{"formula": "3-cation-layer free-standing R3 HfO2(111) slab", "case": "indexed using lattice constants 5.1 × 5.1 × 5.1 Å, uncoated, each face named for its polarity prior to relaxation", "xc": "r²SCAN on r²SCAN+rVV10 geometries", "remark": "not checked against measurements", "ΔE_bulk of the parent phase relative to the m-phase (P21/c) [meV per cation]": 203.7}